With GGA-PBE, we obtain for In2YAl3N6 (Cm) (+1% biaxial strain in the (001) plane) a calculated band-gap energy of 1.55 eV.
With PBEsol+D3, we obtain for tetragonal Mg$_{2}$HgSeTe$_{2}$ (I$\bar{4}$m2, no. 119) a calculated band-gap energy of 1.00 eV.